Simulation summary

LAK on r2SCAN geometries run on amorphous indium-gallium oxide (1:2 In:Ga), Ga atom (neighbours O at 1.83, 1.84 and 1.86 Å; H at 1.63 Å; nearest metal Ga at 2.84 Å; 1.63 Å from the defect) at an O vacancy holding one H (charge +1; as H on metal; the missing O was bonded to 2 In and 2 Ga; nearest metals Ga at 1.9 Å, In at 2.1 Å, In at 2.3 Å, Ga at 2.5 Å and Ga at 3.7 Å) (remark: such values missed their lab check; a learned potential made the glass; the structure isn't a minimum in HSE06) finished: nuclear quadrupole coupling constant C_Q of ⁷¹Ga = 23.1 MHz, quadrupole asymmetry parameter η = 0.51
HSE06 on r2SCAN geometries run on amorphous Ga-Zn oxide (Ga:Zn = 5:1), Ga atom (bonded to 4 O; 3.46 Å from the defect) at an O vacancy holding one H (charge +1; as H on metal; the missing O was bonded to 3 Ga; nearest metals Ga at 1.7 Å, Ga at 1.8 Å, Ga at 2.6 Å, Ga at 3.3 Å and Ga at 3.4 Å) (remark: such values missed their lab check; a learned potential made the glass; includes a lasting rearrangement of the glass) finished: nuclear quadrupole coupling constant C_Q of ⁷¹Ga = -14.0 MHz
r2SCAN run on amorphous Ga2O3, Ga atom (bonded to 4 O; to 5 O without the defect; 1.73 Å from the defect) at an O vacancy (charge 0; the missing O was bonded to 3 Ga; nearest metals Ga at 1.6 Å, Ga at 1.7 Å, Ga at 1.8 Å, Ga at 3.2 Å and Ga at 3.4 Å) (remark: such values missed their lab check; a learned potential made the glass) finished: nuclear quadrupole coupling constant C_Q of ⁷¹Ga = 12.6 MHz, quadrupole asymmetry parameter η = 0.67
r2SCAN run on amorphous In-Ga oxide (In:Ga = 1:5), Ga atom (bonded to 5 O; 3.59 Å from the defect) at an O vacancy holding one H (charge +1; as H on metal; the missing O was bonded to 3 Ga; nearest metals Ga at 1.8 Å, Ga at 2.0 Å, Ga at 2.1 Å, Ga at 3.1 Å and Ga at 3.6 Å) (remark: such values missed their lab check; a learned potential made the glass) finished: nuclear quadrupole coupling constant C_Q of ⁷¹Ga = 26.9 MHz, quadrupole asymmetry parameter η = 0.18
r2SCAN run on amorphous gallium-zinc oxide (1:1 Ga:Zn), Ga atom (bonded to 4 O at 1.86 to 1.89 Å), defect-free, quenched sample 5 (remark: such values missed their lab check; a learned potential made the glass; the sign means little, as η is near 1) finished: nuclear quadrupole coupling constant C_Q of ⁷¹Ga = 12.5 MHz, quadrupole asymmetry parameter η = 0.97
r2SCAN run on amorphous indium gallium zinc oxide with an atomic ratio of In:Ga:Zn = 2:3:1, Ga atom (bonded to 5 O at 1.85 to 1.98 Å), defect-free, quenched sample 5 (remark: such values missed their lab check; a learned potential made the glass; the sign means little, as η is near 1) finished: nuclear quadrupole coupling constant C_Q of ⁷¹Ga = 12.7 MHz, quadrupole asymmetry parameter η = 0.95
HSE06 on r2SCAN geometries run on amorphous indium gallium zinc oxide with an atomic ratio of In:Ga:Zn = 1:4:1, Ga atom (with a share of the trapped electrons; neighbours O at 1.85, 1.86 and 1.89 Å; nearest metal In at 2.53 Å; 3.61 Å from the defect) at interstitial H (charge -1; as a hydroxyl; nearest metals Ga at 2.5 Å, Ga at 2.7 Å, In at 2.7 Å, In at 2.7 Å and Zn at 2.8 Å) (remark: such values missed their lab check; a learned potential made the glass; metals trap two of the electrons, and in HSE06 such forms are almost never as stable as charge +1; includes a lasting rearrangement of the glass) finished: nuclear quadrupole coupling constant C_Q of ⁷¹Ga = -11.0 MHz, quadrupole asymmetry parameter η = 0.64
HSE06 on r2SCAN geometries run on amorphous indium gallium zinc oxide with an atomic ratio of In:Ga:Zn = 1:3:2, Ga atom (bonded to 4 O; 3.66 Å from the defect) at an O vacancy (charge 0; the missing O was bonded to 3 Ga; nearest metals Ga at 1.6 Å, Ga at 2.5 Å, Zn at 2.6 Å, Ga at 2.6 Å and Ga at 3.3 Å) (remark: such values missed their lab check; a learned potential made the glass) finished: nuclear quadrupole coupling constant C_Q of ⁷¹Ga = 9.4 MHz
HSE06 on r2SCAN geometries run on amorphous indium gallium zinc oxide with an atomic ratio of In:Ga:Zn = 3:2:1, Ga atom (bonded to 4 O; 3.33 Å from the defect) at interstitial H (charge +1; as a hydroxyl; nearest metals In at 2.5 Å, In at 2.5 Å, In at 2.6 Å, In at 3.1 Å and Ga at 3.3 Å) (remark: such values missed their lab check; a learned potential made the glass) finished: nuclear quadrupole coupling constant C_Q of ⁷¹Ga = 23.7 MHz
HSE06 on r2SCAN geometries run on amorphous Ga-Zn oxide (Ga:Zn = 1:2), Ga atom (bonded to 4 O; 3.70 Å from the defect) at an O vacancy (charge 0; the missing O was bonded to 1 Ga and 3 Zn; nearest metals Zn at 1.7 Å, Zn at 1.8 Å, Zn at 1.9 Å, Ga at 3.0 Å and Zn at 3.2 Å) (remark: such values missed their lab check; a learned potential made the glass; includes a lasting rearrangement of the glass) finished: nuclear quadrupole coupling constant C_Q of ⁷¹Ga = 12.8 MHz
LAK on r2SCAN geometries run on amorphous indium-gallium oxide (1:1 In:Ga), Ga atom (bonded to 4 O; to 5 O without the defect; 2.23 Å from the defect) at an O vacancy (charge +2; the missing O was bonded to 1 In and 3 Ga; nearest metals Ga at 2.2 Å, Ga at 2.3 Å, Ga at 2.3 Å, In at 2.7 Å and Ga at 3.0 Å) (remark: such values missed their lab check; a learned potential made the glass) finished: nuclear quadrupole coupling constant C_Q of ⁷¹Ga = -15.9 MHz
HSE06 on r2SCAN geometries run on amorphous In-Ga oxide (In:Ga = 2:1), Ga atom (bonded to 5 O at 1.91 to 2.03 Å), defect-free, quenched sample 4 (remark: such values missed their lab check; a learned potential made the glass) finished: nuclear quadrupole coupling constant C_Q of ⁷¹Ga = 13.3 MHz
r2SCAN run on amorphous gallium-zinc oxide (2:1 Ga:Zn), Ga atom (bonded to 6 O; 3.76 Å from the defect) at an O vacancy (charge +2; the missing O was bonded to 2 Ga and 2 Zn; nearest metals Ga at 2.2 Å, Zn at 2.4 Å, Ga at 2.4 Å, Zn at 2.7 Å and Zn at 2.8 Å) (remark: such values missed their lab check; a learned potential made the glass) finished: nuclear quadrupole coupling constant C_Q of ⁷¹Ga = 13.0 MHz, quadrupole asymmetry parameter η = 0.74
LAK on r2SCAN geometries run on amorphous indium gallium zinc oxide with an atomic ratio of In:Ga:Zn = 5:1:6, Ga atom (bonded to 5 O; to 4 O without the defect; 3.48 Å from the defect) at an O vacancy (charge 0; the missing O was bonded to 4 Zn; nearest metals Zn at 1.6 Å, Zn at 1.6 Å, Zn at 1.7 Å, Zn at 2.1 Å and Ga at 3.5 Å) (remark: such values missed their lab check; a learned potential made the glass; the sign means little, as η is near 1) finished: nuclear quadrupole coupling constant C_Q of ⁷¹Ga = 13.7 MHz
r2SCAN run on amorphous indium gallium zinc oxide with an atomic ratio of In:Ga:Zn = 1:3:6, Ga atom (bonded to 4 O at 1.82 to 1.90 Å), defect-free, quenched sample 8 (remark: such values missed their lab check; a learned potential made the glass) finished: nuclear quadrupole coupling constant C_Q of ⁷¹Ga = 10.6 MHz, quadrupole asymmetry parameter η = 0.58
LAK on r2SCAN geometries run on amorphous indium gallium zinc oxide with an atomic ratio of In:Ga:Zn = 10:1:1, Ga atom (bonded to 4 O; 2.84 Å from the defect) at an O vacancy holding one H (charge +1; as H on metal; the missing O was bonded to 2 In and 1 Ga; nearest metals In at 1.8 Å, In at 2.2 Å, Ga at 2.8 Å, In at 3.2 Å and In at 3.6 Å) (remark: such values missed their lab check; a learned potential made the glass) finished: nuclear quadrupole coupling constant C_Q of ⁷¹Ga = 19.4 MHz
LAK on r2SCAN geometries run on amorphous indium-gallium oxide (3:1 In:Ga), Ga atom (bonded to 4 O; 3.65 Å from the defect) at an O vacancy holding one H (charge +1; as H on metal; the missing O was bonded to 2 In and 2 Ga; nearest metals Ga at 1.9 Å, In at 2.3 Å, Ga at 2.4 Å, In at 2.5 Å and Ga at 3.4 Å) (remark: such values missed their lab check; a learned potential made the glass; the structure isn't a minimum in HSE06; includes a lasting rearrangement of the glass) finished: nuclear quadrupole coupling constant C_Q of ⁷¹Ga = 21.9 MHz